Calculated properties

With SevenNet-0 (machine-learned potential), we obtain for Pb2SbF (space group P4/mmm) a shear modulus (VRH average) of 12.33 GPa, a Hill-averaged Young's modulus of 33.97 GPa, an elastic constant C11 of 81.35 GPa, an elastic constant C12 of 53.08 GPa, an elastic constant C13 of 31.85 GPa and an elastic constant C33 of 48.25 GPa.

With PET-OMat-S (machine-learned potential), we obtain for Sc3In2N5 (space group R-3m) a shear modulus (VRH average) of 103.4 GPa, a Hill-averaged Young's modulus of 259.8 GPa, an elastic constant C11 of 350.8 GPa, an elastic constant C12 of 104.0 GPa, an elastic constant C13 of 89.10 GPa and an elastic constant C33 of 332.6 GPa.

Calculations on ordered Sn0.25Ge0.25Si0.5O2 (space group Immm) with MACE-MPA-0 (machine-learned potential) yield a shear modulus (VRH average) of 138.5 GPa, a Hill-averaged Young's modulus of 346.8 GPa, a Voigt-Reuss-Hill Poisson ratio ν_VRH of 0.252, a longitudinal wave velocity of the polycrystalline aggregate of 8.768 km s⁻¹, a polycrystalline transverse sound velocity of 5.049 km s⁻¹ and a Debye temperature from elastic constants of 786.4 K.

With rigid-ion Morse (force field), we obtain for anatase-type zirconium oxide a shear modulus (VRH average) of 69.06 GPa, a Hill-averaged Young's modulus of 185.9 GPa, an elastic constant C11 of 532.7 GPa, an elastic constant C12 of 77.28 GPa, an elastic constant C13 of 120.1 GPa and an elastic constant C33 of 228.0 GPa. In the lab, ZrO2 (monoclinic, P21/c) shows a shear modulus of 97 GPa (polycrystal, extrapolated to zero porosity). In the lab, ZrO2 (phase not stated) shows a Young's modulus of 210 GPa (approximate).

Calculations on Fe2Co2Ni (space group I4mm) with MACE-MPA-0 (machine-learned potential) yield a shear modulus (VRH average) of 53.82 GPa, a Hill-averaged Young's modulus of 147.2 GPa, an elastic constant C11 of 201.4 GPa, an elastic constant C12 of 190.2 GPa, an elastic constant C13 of 167.7 GPa and an elastic constant C33 of 219.9 GPa.

Calculations on HfV3Si4 (space group Pmm2) with PET-OMAD-S (machine-learned potential) yield a shear modulus (VRH average) of 64.10 GPa and a Hill-averaged Young's modulus of 169.1 GPa.

With MACE-MPA-0 (machine-learned potential), we obtain for ordered In0.5Al0.5YN2 (space group P-4m2) a shear modulus (VRH average) of 53.17 GPa, a Hill-averaged Young's modulus of 139.9 GPa, an elastic constant C11 of 226.8 GPa, an elastic constant C12 of 125.4 GPa, an elastic constant C13 of 83.79 GPa and an elastic constant C33 of 146.9 GPa.

With DFT-PBEsol, we obtain for CuPt-ordered Ga2PAs (space group R3m) a shear modulus (VRH average) of 48.04 GPa, a Hill-averaged Young's modulus of 119.2 GPa, an elastic constant C11 of 148.9 GPa, an elastic constant C12 of 44.95 GPa and an elastic constant C13 of 35.97 GPa.

Calculations on ordered Ga0.5Al0.5N (space group P3m1) with DFT-PBE yield a shear modulus (VRH average) of 111.3 GPa, a Hill-averaged Young's modulus of 277.8 GPa, a relative energy E_rel (reference: Pmn21 structure) of 3.50 meV per atom, a Voigt-Reuss-Hill Poisson ratio ν_VRH of 0.248 and an empirically estimated Vickers hardness of 16.81 GPa.

With MACE-MPA-0 (machine-learned potential), we obtain for CoPt (space group Pmma) a shear modulus (VRH average) of 90.18 GPa, a Hill-averaged Young's modulus of 239.2 GPa, a Voigt-Reuss-Hill Poisson ratio ν_VRH of 0.326, a longitudinal wave velocity of the polycrystalline aggregate of 4.724 km s⁻¹, a polycrystalline transverse sound velocity of 2.400 km s⁻¹ and a Debye temperature from elastic constants of 336.6 K. In the lab, CoPt (phase not stated) shows a Young's modulus of 196.13 GPa (tempered after quenching, partly ordered).

With SevenNet-0 (machine-learned potential), we obtain for NbW (space group Cmmm) a shear modulus (VRH average) of 41.03 GPa and a Hill-averaged Young's modulus of 116.6 GPa.

With vdW-DF, we obtain for chalcopyrite magnesium germanium arsenide a shear modulus (VRH average) of 24.74 GPa, a Hill-averaged Young's modulus of 62.53 GPa, an elastic constant C11 of 69.33 GPa, an elastic constant C12 of 30.70 GPa and an elastic constant C13 of 34.18 GPa.

With MACE-MPA-0 (machine-learned potential), we obtain for TiNbO4 (space group R-3m) a shear modulus (VRH average) of 61.13 GPa, a Hill-averaged Young's modulus of 168.8 GPa, an elastic constant C11 of 316.5 GPa, an elastic constant C12 of 161.9 GPa, an elastic constant C13 of 223.3 GPa and an elastic constant C33 of 268.7 GPa.

Calculations on ordered Sc0.75Al0.25N (space group C2/m) with MACE-MPA-0 (machine-learned potential) yield a shear modulus (VRH average) of 147.2 GPa, a Hill-averaged Young's modulus of 361.0 GPa, a Voigt-Reuss-Hill Poisson ratio ν_VRH of 0.226, a longitudinal wave velocity of the polycrystalline aggregate of 9.953 km s⁻¹, a polycrystalline transverse sound velocity of 5.919 km s⁻¹ and a Debye temperature from elastic constants of 883.6 K.

With GFN1-xTB (tight binding), we obtain for SnPbSi6 (space group R3m) a shear modulus (VRH average) of 13.27 GPa, a Hill-averaged Young's modulus of 36.32 GPa, an elastic constant C11 of 92.48 GPa, an elastic constant C12 of 43.56 GPa, an elastic constant C13 of 21.23 GPa and an elastic constant C33 of 68.66 GPa.

Calculations on wurtzite Si0.5Ge0.5 with PET-OMAD-S (machine-learned potential) yield a shear modulus (VRH average) of 47.14 GPa, a Hill-averaged Young's modulus of 117.5 GPa and a relative energy E_rel (reference: R-3m structure) of 4.83 meV per atom.